Calculated properties

formula & symmetry & system & functional & remark & theoretical energy gap [eV] \\
\hline
V2MoO6(100) surface & P42/mnm, no. 136 & thickness t = 4.7 Å & PBEsol+DMFT & - & 0.0 \\
Co5RuGe2Si & Amm2 & - & optPBE-vdW & - & 0.0 \\
K5Na3O4 & Imm2 & - & DFT-PBEsol & - & 0.8 \\
Ti2Rh6B & Fm-3m, no. 225 & - & r²SCAN+rVV10 & - & 0.0 \\
CuPtCo2O4 & P2/m, no. 10 & - & DFT-r2SCAN & - & 0.0 \\
zeta-V4C3(11-20) surface & - & thickness t = 4.3 Å & DFT-HSE06 & - & 0.0 \\
GdCr2Si2(100) surface & I4/mmm, no. 139 & thickness t = 3.8 Å & PBEsol+DMFT & 4f levels left out & 0.0 \\
NaCdAs & Pnma & (010) surface, 8.9 Å film & HISS & - & 0.9 \\